Calculations on Be on Al's site next to Zn on Al's site in wurtzite AlN in P63mc (charge +1, spin 3/2, about Cs symmetry, nucleus: Al with 4 N at 1.87 to 1.89 Å, 1.89 Å from the atom with the most spin) with DFT-HSE06 (remark: a lower, rearranged state exists; a state with opposed spins is lower; the ground state is unsure) yield an e²qQ/h of ²⁷Al of 4.16 MHz, a η of 0.07, a Voronoi spin population of the atom of -0.002 electrons, a s contribution to the site's PAW-sphere spin magnetisation of -0.003 electrons, a PAW-sphere p spin population of the atom of -0.006 electrons and a Nd↑ − Nd↓ in the atom's PAW sphere of 0.004 electrons.

With PBEsol on HSE06 geometries, we obtain for Os on Al's site in α-Al2O3 in R-3c (charge 0, spin 1/2, about C3 symmetry, nucleus: Al with 6 O at 1.85 to 1.97 Å, 2.81 Å from the atom with the most spin, mean of 3 alike) an e²qQ/h of ²⁷Al of -1.73 MHz and a Voronoi spin population of the atom of 0.002 electrons.

With DD-PBE0 on HSE06 geometries, we obtain for a Ga–Al defect pair (GaTi–AlTi) in rutile titania in P42/mnm (charge -1, spin 1/2, about C1 symmetry, nucleus: Al with 6 O at 1.86 to 1.96 Å, part of the defect, 1.96 Å from the atom with the most spin) (remark: this charge is never the stable one) an e²qQ/h of ²⁷Al of -3.14 MHz and a Voronoi spin population of the atom of -0.006 electrons.

Calculations on a Mg–Al defect pair (MgC–AlC) in cubic diamond (carbon) (charge 0, spin 1/2, about Cs symmetry, nucleus: Al with 6 C at 1.88 to 2.26 Å and 1 Mg at 2.16 Å, part of the defect, 1.93 Å from the atom with the most spin) with PBEsol on HSE06 geometries yield an e²qQ/h of ²⁷Al of -7.52 MHz and a Voronoi spin population of the atom of 0.040 electrons.